First-principles data

Mg4NiO5 (C2/m), (100) surface, 8.6 Å film | DFT (PBEsol) | surface energy γ: 3.12 J m-2
NaLiTe (P4/nmm), (100) surface, 6.7 Å film | PET-OMAD-S (machine-learned potential) | surface energy γ: 0.44 J m-2
Ir3Zn7(110) slab (C2/m), 14.7-Å-thick slab | r²SCAN+SOC (remark: doubtful: it includes the strain energy of another functional's geometry) | surface energy γ: 1.65 J m-2
SrPdAgSi2(100) slab (I-4m2), 4.3-Å-thick slab | r2SCAN meta-GGA | surface energy γ: 0.97 J m-2
CdHgZnSe3(010) slab (Cm), 8.4-Å-thick slab | PET-OMat-S (machine-learned potential) | surface energy γ: 0.20 J m-2
Cu5Zn2Al(100) slab (I4/mmm), 3.7-Å-thick slab | HSE12s (remark: doubtful: it includes the strain energy of another functional's geometry) | surface energy γ: 1.26 J m-2
Ta5Mo4(100) slab (I4/mmm), 19.3-Å-thick slab | HSE06 hybrid DFT (remark: doubtful: it includes the strain energy of another functional's geometry) | surface energy γ: 3.72 J m-2
Hf2PdSi2 (C2/m), (100) surface, 13.4 Å film | r2SCAN meta-GGA | surface energy γ: 2.15 J m-2
Sc6RuGa2(10-10) slab (P-62m), 19.8-Å-thick slab | HSE06 hybrid DFT (remark: doubtful: it includes the strain energy of another functional's geometry) | surface energy γ: 1.37 J m-2
KAuCl4(001) slab (P2_1/c), 18.1-Å-thick slab | r²SCAN-L (remark: doubtful: it includes the strain energy of another functional's geometry) | surface energy γ: 0.14 J m-2
TaCo4Al5(110) slab (P4/mmm), 8.0-Å-thick slab | mBEEF (remark: doubtful: it includes the strain energy of another functional's geometry) | surface energy γ: 2.44 J m-2
Ca2BeN2(100) slab (I4/mmm), 3.5-Å-thick slab | PET-MAD-S 1.6 (machine-learned potential) | surface energy γ: 1.08 J m-2
MoRhCo2(11-20) slab (P3m1), 5.3-Å-thick slab | DFT (PBEsol) | surface energy γ: 2.73 J m-2
TaCu2Al(110) slab (P4/mmm), 8.1-Å-thick slab | HSE06 hybrid DFT (remark: doubtful: it includes the strain energy of another functional's geometry) | surface energy γ: 1.91 J m-2
Ta5Cu(110) slab (C2/m), 12.8-Å-thick slab | optB88-vdW (remark: doubtful: it includes the strain energy of another functional's geometry) | surface energy γ: 2.78 J m-2
LaZnSi(100) slab (I-4m2), 8.5-Å-thick slab | HISS+SOC (remark: doubtful: it includes the strain energy of another functional's geometry) | surface energy γ: 1.35 J m-2
CdHfF6(001) slab (Fm-3m), 8.4-Å-thick slab | r²SCAN+D3(BJ)-ATM | surface energy γ: 0.35 J m-2
KSrSb(10-10) slab (P6_3/mmc), 10.0-Å-thick slab | HSE06 hybrid DFT (remark: doubtful: it includes the strain energy of another functional's geometry) | surface energy γ: 0.88 J m-2
SnSeTe(100) slab (C2/m), 11.6-Å-thick slab | optB86b-vdW (remark: doubtful: it includes the strain energy of another functional's geometry) | surface energy γ: 0.26 J m-2
NiAu2In(100) slab (I4/mmm), 4.0-Å-thick slab | HISS (remark: doubtful: it includes the strain energy of another functional's geometry) | surface energy γ: 1.04 J m-2
KAgSe(100) slab (P4/nmm), 13.3-Å-thick slab | HSEsol (remark: doubtful: it includes the strain energy of another functional's geometry) | surface energy γ: 0.37 J m-2
Rb2MoO2S2 (C2/c), (001) surface, 4.2 Å film | r²SCAN+SOC | surface energy γ: 0.16 J m-2
RhSnTe(010) slab (P2_1/c), 9.9-Å-thick slab | r²SCAN+rVV10 | surface energy γ: 1.30 J m-2
Ta3W4Cr (P4/mmm), (110) surface, 11.1 Å film | DFT-LDA (remark: doubtful: it includes the strain energy of another functional's geometry) | surface energy γ: 3.48 J m-2